NiIn3Sn (space group No. 12)
functional: r²SCAN
field gradient Vzz (Ni): 0.73 ×10²¹ V/m²
field gradient's asymmetry (Ni): 0.35
quadrupole coupling size (Ni): 2.86 MHz
highest NQR line (Ni): 1.46 MHz
field gradient Vzz (Sn): 11.7 ×10²¹ V/m²
field gradient's asymmetry (Sn): 0.50

AlAsS4 (space group No. 23)
functional: r²SCAN+rVV10
field gradient Vzz (Al): -1.10 ×10²¹ V/m²
field gradient's asymmetry (Al): 0.42
quadrupole coupling size (Al): 3.89 MHz
highest NQR line (Al): 1.13 MHz
field gradient Vzz (As): -0.44 ×10²¹ V/m²
field gradient's asymmetry (As): 0.03

C2H6CdCl2N10 (space group No. 14)
functional: r²SCAN+rVV10
field gradient Vzz (Cd): -3.59 ×10²¹ V/m²
field gradient's asymmetry (Cd): 0.30
field gradient Vzz (C): -1.53 ×10²¹ V/m²
field gradient's asymmetry (C): 0.88
field gradient Vzz (Cl): -5.50 ×10²¹ V/m²
field gradient's asymmetry (Cl): 0.18

C10H12N2O3S (space group No. 2)
functional: r²SCAN+rVV10
field gradient Vzz (S): -4.82 ×10²¹ V/m²
field gradient's asymmetry (S): 0.45
quadrupole coupling size (S): 8.09 MHz
highest NQR line (S): 4.18 MHz

NH4Ho(SO4)2·H2O (space group No. 14)
functional: r²SCAN
field gradient Vzz (N): -0.94 ×10²¹ V/m²
field gradient's asymmetry (N): 0.59
quadrupole coupling size (N): 0.465 MHz
highest NQR line (N): 0.418 MHz

RbAg2VO4 (space group No. 121)
functional: r²SCAN
field gradient Vzz (Rb): -1.22 ×10²¹ V/m²
field gradient's asymmetry (Rb): 0.00
quadrupole coupling size (Rb): 3.92 MHz
highest NQR line (Rb): 1.96 MHz
field gradient Vzz (Ag): 11.0 ×10²¹ V/m²
field gradient's asymmetry (Ag): 0.00

LaPdZnSi2 (space group No. 119)
functional: r²SCAN
field gradient Vzz (Si): 1.79 ×10²¹ V/m²
field gradient's asymmetry (Si): 0.58

RhZn3Ga (space group No. 198)
functional: r²SCAN
field gradient Vzz (Ga): 8.61 ×10²¹ V/m²
field gradient's asymmetry (Ga): 0.00
quadrupole coupling size (Ga): 35.6 MHz
highest NQR line (Ga): 17.8 MHz